PbPt5Ge in P4/mmm was studied in PET-OMAD-S (machine-learned potential), where its lowest q = 0 optical phonon frequency ν_opt (minus sign if imaginary) equals 59.25 cm^-1.
Within rev-vdW-DF2, TaMo2VS8 in P3m1 is found to have a D(E) averaged from about 0.4 eV below to about 0.4 eV above EF of 0.305 states/eV per atom, a spin polarization near EF of -11.64 % and a maximum local spin moment of 0.747 μB.
Within r²SCAN, Ti2Ta in Fd-3m is found to have a D(E) averaged from about 0.2 eV below to about 0.2 eV above EF of 1.346 states/eV per atom, a spin polarization near EF of -13.84 %, a Voigt–Reuss–Hill shear modulus of 12.57 GPa, a VRH-averaged elastic modulus E of 36.60 GPa, a single-crystal elastic constant C11 of 182.7 GPa and a single-crystal elastic constant C12 of 117.4 GPa.
Within PBEsol, PtFeHf2Sb2 in I-42d (+2.4% biaxial strain parallel to (001), zero out-of-plane strain) (remark: doubtful: two programs disagree under PBEsol) is found to have an E_strain of 23.67 meV atom⁻¹.
Al6PAs2Sb3 in Cm was studied in evGW@r2SCAN, where its theoretical energy gap equals 1.5 eV.
Within EAM (force field), CuPtZr4 in I422 (biaxial ε∥ = -1%, (100) plane) is found to have an E_strain of 0.724 meV atom⁻¹ and a ⟨σ∥⟩ (tension positive) of -0.607 GPa.
Within PBEsol, TiNb4C4 in I4/m is found to have a D(E) averaged from about 0.2 eV below to about 0.2 eV above EF of 0.488 states/eV per atom.
Within PBEsol, LuVBiO in Pmma is found to have a highest Γ-point phonon frequency of the simulation cell of 572.1 cm^-1 and a maximum local spin moment of 1.854 μB.